Simulation summary

Compound & Symmetry & Case & Functional & Remark & Result \\
\hline
LaPdSi2 & Cmcm & +2.25% biaxial strain in the (001) plane & HISS+SOC & - & strain energy 11.08 meV/atom; mean biaxial stress (tension positive) 3.933 GPa \\
Cl1 Gd1 O1 & P4/nmm & uniaxial ε_[001] = +3%, ε$_⊥$ = 0 & SevenNet-0 (machine-learned potential) & - & strain energy 2.147 meV/atom; uniaxial stress σ (positive in tension) 1.014 GPa \\
Sb2 Sn1 Te4 & R$\bar{3}$m & ε_[1$\bar{1}$00] = -0.75%, uniaxial & rev-vdW-DF2 & - & strain energy 0.291 meV/atom; uniaxial stress σ (positive in tension) -0.390 GPa \\
hafnium niobium cobalt silicide HfNbCoSi$_2$ & C2/m & under biaxial strain of +3% in the (010) plane, other dimensions fixed & PET-OMat-S (machine-learned potential) & - & strain energy 32.24 meV/atom; mean biaxial stress (tension positive) 10.75 GPa \\
α-WO$_3$ & P4/nmm & applied [001]–[100] shear of +2.25% & PET-MAD-S 1.6 (machine-learned potential) & - & strain energy 1.222 meV/atom; shear component of the stress tensor 1.232 GPa \\
intermetallic Pd$_2$Au$_8$InSn & P$\bar{1}$ & -2.25% (001) biaxial strain & PET-OMat-S (machine-learned potential) & - & strain energy 4.414 meV/atom; mean biaxial stress (tension positive) -1.545 GPa \\
niobium ruthenium oxide NbRu$_3$O$_8$ & C2/m & under biaxial strain of +2% in the (001) plane, other dimensions fixed & SevenNet-l3i5 (machine-learned potential) & - & strain energy 14.90 meV/atom; mean biaxial stress (tension positive) 10.28 GPa \\
α-quartz GeO$_2$ & - & ε_[0001] = -3%, uniaxial & PET-MAD-S 1.6 (machine-learned potential) & - & strain energy 3.732 meV/atom; uniaxial stress σ (positive in tension) -2.927 GPa \\
moganite (SiO$_2$) & C2/c & -0.8% (010) biaxial strain & MACE-MPA-0 (machine-learned potential) & - & strain energy 0.458 meV/atom; mean biaxial stress (tension positive) -0.668 GPa \\
Be2 Hg2 Se1 Te3 & P3m1 & +0.8% (10$\bar{1}$0) biaxial strain & r2SCAN-L & - & strain energy 0.896 meV/atom; mean biaxial stress (tension positive) 0.692 GPa \\
C8 Nb3 Si5 & P3m1 & ε_[1$\bar{1}$00] = +1.2%, uniaxial & SevenNet-0 (machine-learned potential) & - & strain energy 1.125 meV/atom; uniaxial stress σ (positive in tension) 2.592 GPa \\
η-AuSn$_4$ & Ccce & applied [100]–[010] shear of +4.5% & PBEsol & doubtful & strain energy 0.173 meV/atom \\
tungsten titanium iridium oxide WTiIr$_2$O$_8$ & Cmm2 & under biaxial strain of +1% in the (100) plane, other dimensions fixed & PBEsol & - & strain energy 3.781 meV/atom; mean biaxial stress (tension positive) 5.935 GPa \\
rhombohedral BaBiO$_3$ & - & uniaxial ε_[0001] = -3%, ε$_⊥$ = 0 & SCAN+rVV10 & - & strain energy 9.020 meV/atom; uniaxial stress σ (positive in tension) -5.667 GPa \\
87R-SiC & R3m & +2.4% biaxial strain in the (0001) plane & PBEsol & - & strain energy 21.00 meV/atom; mean biaxial stress (tension positive) 12.94 GPa \\
indium bismuth selenide InBi$_4$Se$_7$ & P$\bar{3}$m1 & +2% (0001) biaxial strain & r2SCAN+D3(BJ) & - & strain energy 4.438 meV/atom; mean biaxial stress (tension positive) 1.317 GPa \\
intermetallic CrCo$_7$ & P4/mmm & +1.5% (001) biaxial strain & MACE-MPA-0 (machine-learned potential) & - & strain energy 3.905 meV/atom; mean biaxial stress (tension positive) 3.639 GPa \\
tellurobismuthite (Bi$_2$Te$_3$) & - & uniaxial ε_[0001] = +2.4%, ε$_⊥$ = 0 & LDA & - & strain energy 2.753 meV/atom; uniaxial stress σ (positive in tension) 1.029 GPa \\
potassium aluminum selenide KAlSe$_2$ & I4/mcm & under biaxial strain of +2.4% in the (001) plane, other dimensions fixed & MACE-MPA-0 (machine-learned potential) & - & strain energy 4.729 meV/atom; mean biaxial stress (tension positive) 1.075 GPa \\
CoNi2 & C2/m & -1% uniaxial strain along [010] & PET-OMat-S (machine-learned potential) & - & strain energy 0.511 meV/atom; uniaxial stress σ (positive in tension) -1.536 GPa \\
Cs3 I2 O1 Rb1 & Immm & under biaxial strain of +2% in the (001) plane, other dimensions fixed & PET-OMat-S (machine-learned potential) & - & strain energy 2.598 meV/atom; mean biaxial stress (tension positive) 0.418 GPa \\
Rb2Si2Se5 & C2/c & -2.4% biaxial strain in the (001) plane & PET-OMat-S (machine-learned potential) & - & strain energy 2.032 meV/atom; mean biaxial stress (tension positive) -0.386 GPa \\
Al3 As7 B2 In2 & R3m & -2% (0001) biaxial strain & LDA & - & strain energy 8.501 meV/atom; mean biaxial stress (tension positive) -3.215 GPa \\
Na3Ag3As2 & R-3m & +2.4% uniaxial strain along [1-100] & PBEsol & - & strain energy 1.283 meV/atom; uniaxial stress σ (positive in tension) 0.799 GPa \\
calcium palladium gallium germanide Ca$_3$PdGa$_3$Ge$_2$ & P$\bar{6}$2m & +2% (0001) biaxial strain & PET-OMAD-S (machine-learned potential) & - & strain energy 5.351 meV/atom; mean biaxial stress (tension positive) 1.996 GPa \\
nickel gold tin antimonide Ni$_3$AuSn$_2$Sb & Cm & +3% (001) biaxial strain & MACE-MPA-0 (machine-learned potential) & - & strain energy 11.82 meV/atom; mean biaxial stress (tension positive) 3.469 GPa \\
Hg3 S5 Se3 Zn5 & P3m1 & +0.5% (0001) biaxial strain & PBEsol & - & strain energy 0.289 meV/atom; mean biaxial stress (tension positive) 0.521 GPa \\
chalcopyrite CdSnP$_2$ & I$\bar{4}$2d & +2% (100) biaxial strain & PET-OMat-S (machine-learned potential) & - & strain energy 5.094 meV/atom; mean biaxial stress (tension positive) 1.492 GPa \\
indium gallium aluminum antimonide InGa$_3$AlSb$_5$ & Cm & ε_[1$\bar{1}$00] = +3%, uniaxial & r2SCAN & - & strain energy 6.391 meV/atom; uniaxial stress σ (positive in tension) 2.312 GPa \\
tetradymite-type Sb$_2$SeTe$_2$ & - & -3% (11$\bar{2}$0) biaxial strain & vdW-DF-cx & - & strain energy 15.23 meV/atom; mean biaxial stress (tension positive) -2.830 GPa \\
Al3 Ga3 N5 P1 & Pmm2 & ε_[010] = -1.5%, uniaxial & PET-OMat-S (machine-learned potential) & - & strain energy 1.900 meV/atom; uniaxial stress σ (positive in tension) -3.254 GPa \\
calcium aluminum telluride Ca$_2$Al$_2$Te$_5$ & P$\bar{3}$m1 & under biaxial strain of +1.6% in the (0001) plane, other dimensions fixed & PET-OMAD-S+D3(BJ) (machine-learned potential) & - & strain energy 4.067 meV/atom; mean biaxial stress (tension positive) 1.284 GPa \\